With r2SCAN+rVV10, we obtain for TlBaSCl [R3m, No. 160] a me* in the ab plane of 0.43 mₑ and a me*[001] of 0.45 mₑ.